First-principles data

Crystal & Space group & Theory & Result \\
\hline
MgHfB$_{4}$ & #191 & r²SCAN & energy width of the hyperbolic regime 0.00 eV; chroma in the L*a*b* color space 3; CIELAB lightness 66; a* 3; CIELAB b* 0.00; smallest principal value of ħω_p 4.59 eV \\
LiScSi & #189 & r²SCAN & energy width of the hyperbolic regime 0.00 eV; chroma in the L*a*b* color space 3; CIELAB lightness 78; a* 1; CIELAB b* -2; smallest principal value of ħω_p 1.35 eV \\
Pd$_{5}$Cd$_{4}$Si & #123 & r²SCAN & energy width of the hyperbolic regime 0.00 eV; chroma in the L*a*b* color space 13; CIELAB lightness 81; a* 3; CIELAB b* 13; smallest principal value of ħω_p 5.81 eV \\
HgTe & F-43m & r2SCAN+rVV10 & energy width of the hyperbolic regime 0.00 eV; chroma in the L*a*b* color space 7; CIELAB lightness 68; a* 1; CIELAB b* 7; solar absorptivity of a planar surface 64 % \\
BaMg$_{3}$In & #107 & r²SCAN & energy width of the hyperbolic regime 0.00 eV; chroma in the L*a*b* color space 6; CIELAB lightness 80; a* 5; CIELAB b* -1; smallest principal value of ħω_p 3.71 eV \\
Zr$_{2}$SnC MAX phase & #194 & r²SCAN & energy width of the hyperbolic regime 0.00 eV; chroma in the L*a*b* color space 2; CIELAB lightness 75; a* -1; CIELAB b* -2; smallest principal value of ħω_p 3.64 eV \\
Sr$_{2}$CaAl$_{3}$ & #166 & r²SCAN & energy width of the hyperbolic regime 0.34 eV; chroma in the L*a*b* color space 6; CIELAB lightness 80; a* 4; CIELAB b* 4; smallest principal value of ħω_p 1.16 eV \\
Mg$_{4}$Pt$_{5}$ZnGe$_{5}$ & #82 & r²SCAN & energy width of the hyperbolic regime 0.00 eV; chroma in the L*a*b* color space 38; CIELAB lightness 89; a* -6; CIELAB b* 37; smallest principal value of ħω_p 6.19 eV \\
SrInGa & #62 & r²SCAN & energy width of the hyperbolic regime 0.00 eV; chroma in the L*a*b* color space 4; CIELAB lightness 83; a* -4; CIELAB b* -1; smallest principal value of ħω_p 2.12 eV \\
Tl$_{3}$NbMo$_{2}$S$_{6}$ & #189 & r²SCAN & energy width of the hyperbolic regime 0.85 eV; chroma in the L*a*b* color space 8; CIELAB lightness 69; a* 1; CIELAB b* -8; smallest principal value of ħω_p 0.19 eV \\
AuSb$_{4}$ & #166 & r²SCAN & energy width of the hyperbolic regime 0.00 eV; chroma in the L*a*b* color space 0.00; CIELAB lightness 90; a* 0.00; CIELAB b* 0.00; smallest principal value of ħω_p 4.20 eV \\
Ti$_{2}$NbAu & #131 & r2SCAN+rVV10 & energy width of the hyperbolic regime 0.00 eV; chroma in the L*a*b* color space 6; CIELAB lightness 84; a* 0.00; CIELAB b* 6; smallest principal value of ħω_p 2.71 eV \\
LiPt8Ga16 & Fm-3m & r²SCAN & energy width of the hyperbolic regime 0.00 eV; chroma in the L*a*b* color space 32; CIELAB lightness 87; a* -1; CIELAB b* 32; smallest principal value of ħω_p 7.95 eV \\
NiAs-type PtBi & P63/mmc & r2SCAN+rVV10 & energy width of the hyperbolic regime 0.00 eV; chroma in the L*a*b* color space 8; CIELAB lightness 86; a* 0.00; CIELAB b* 8; smallest principal value of ħω_p 6.56 eV \\
Mo2Si3 & I4/mmm & r2SCAN+rVV10 & energy width of the hyperbolic regime 0.00 eV; chroma in the L*a*b* color space 6; CIELAB lightness 69; a* 6; CIELAB b* 0.00; smallest principal value of ħω_p 4.53 eV \\
Hf$_{2}$SnN MAX phase & #194 & r2SCAN+rVV10 & energy width of the hyperbolic regime 0.00 eV; chroma in the L*a*b* color space 5; CIELAB lightness 78; a* -4; CIELAB b* -2; smallest principal value of ħω_p 3.78 eV \\
TiCuSi & #62 & r2SCAN+rVV10 & energy width of the hyperbolic regime 0.00 eV; chroma in the L*a*b* color space 3; CIELAB lightness 75; a* 0.00; CIELAB b* 3; smallest principal value of ħω_p 2.35 eV \\